First-principles data

La3Ga5O12 (Ia-3d) | GGA-PBEsol | heat of formation: -2.6 eV atom⁻¹
Zr5Al3C(11-21) surface (P6_3/mcm) | r²SCAN | specific surface energy: 1.9 J m⁻²
clinopyroxene ZnSiO3 (C2/c) | r²SCAN | shear modulus: 52 GPa | Young's modulus E: 130 GPa
Sb4SiSe7 (P-3m1) | HSE06+D3 | heat of formation: -0.2 eV atom⁻¹
NbNiGe (Pnma) | r²SCAN | compression modulus: 204 GPa
corundum-type Ga2O3, neutral Ga vacancy | r²SCAN | M_tot(with vacancy) − M_tot(pristine): 1 Bohr magnetons
BiO2 (C2/c) | HSE06+D3 | net spin moment: 0.0 μB per atom
Ca3AlSb3 (Pnma) | HSE | calculated direct gap Eg^dir: 0.81 eV | calculated electronic band gap Eg with SOC included: 0.60 eV; vs lab value: band gap 0.65 eV
Ba2CdSe3 (Pnma) | r²SCAN | hydrogenic donor binding energy: 26.8 meV | orbit radius of a donor electron in the hydrogenic model: 20.6 angstrom | ε_static (point-charge screening): 13.0
HfTe4 (P2_1/m) | HSE | calculated VBM–CBM gap: 0.7 eV
Tb2Ni2In (Cmmm) | r²SCAN | ρ_calc: 8.99 g/cm^3 | decomposition energy (negative if stable): -35 meV atom⁻¹ | total DOS at the Fermi energy: 0.53 per eV per atom
VCoAl(131) surface (Cmcm), spin-restricted | GGA-PBEsol | specific surface energy: 2.5 J m⁻²